Calculated properties

Pt2PdIr2 (#139) by r²SCAN -> density 19.81 g/cc, crystal binding energy relative to isolated atoms 5.95 eV atom⁻¹, DOS at E_F 1.033 per eV per atom